compound & case & functional & remark & ΔE$_{seg}$ (bulk Mo substitutional reference, negative = exothermic segregation) [eV] \\
\hline
bcc Mo Σ13 (431)[-111] symmetric tilt grain boundary containing Ta & replacing molybdenum 1.7 Å from the grain-boundary plane, one solute atom for every 1.01 nm² & r2SCAN & this method missed its lab check & 0.21 \\